DFT results

CsF₄Lu (P4/nmm)
functional: r²SCAN
magnetic moment: 0.0 μB/atom

Na2Nb2(P2O7)3 (P63/m)
functional: r²SCAN
magnetic moment: 0.0 μB/atom

Ge₃K₂O₇ (C2/c)
functional: r²SCAN+rVV10
magnetic moment: 0.0 μB/atom

Li₅N₃Ti (Imm2)
functional: r²SCAN+D4
magnetic moment: 0.0 μB/atom

LuPtAs (F-43m)
functional: r²SCAN+D4
magnetic moment: 0.0 μB/atom

TlTiTaSe4 (P3m1)
functional: r²SCAN
magnetic moment: 0.0 μB/atom

F₆O₂TiW (Amm2)
functional: r²SCAN+rVV10
magnetic moment: 0.0 μB/atom

H₂KN (P2₁/m)
functional: HSE06+D3
magnetic moment: 0.0 μB/atom

MgSn2F6 (P3m1)
functional: r²SCAN+rVV10
magnetic moment: 0.0 μB/atom

MnN₂W (R3m)
functional: r²SCAN
magnetic moment: 0.0 μB/atom

ISi (P6₃/mmc)
functional: vdW-DF3-opt2
magnetic moment: 0.0 μB/atom

Li5Hg2Bi5 (I4mm)
functional: r²SCAN+rVV10
magnetic moment: 0.0 μB/atom

NiGeSe (Pmn21)
functional: r²SCAN
magnetic moment: 0.0 μB/atom

O₃TiTl₂ (P1̄)
functional: r²SCAN
magnetic moment: 0.0 μB/atom

BrO₅ScZr₂ (Pmn2₁)
functional: r²SCAN+D4
magnetic moment: 0.0 μB/atom

F₆HgIn₂Nb (P3̄)
functional: r²SCAN+rVV10
magnetic moment: 0.0 μB/atom

BrFSn (P4/nmm)
functional: HSE06+D3
magnetic moment: 0.0 μB/atom

Y2NbRu2Os (P4/mmm)
functional: PBEsol
magnetic moment: 0.0 μB/atom

BIrPt (Fddd)
functional: r²SCAN
magnetic moment: 0.0 μB/atom

AsBr₂Sc₃Se₂ (Immm)
functional: HSE06+D3
magnetic moment: 0.0 μB/atom

LiNaS (P4/nmm)
functional: vdW-DF3-opt2
magnetic moment: 0.0 μB/atom

ZrTa2Tc3 (P-3m1)
functional: r²SCAN
magnetic moment: 0.0 μB/atom

Be(OH)F (P212121)
functional: r²SCAN+rVV10
magnetic moment: 0.0 μB/atom

GaIrNbRe (F4̄3m)
functional: r²SCAN
magnetic moment: 0.0 μB/atom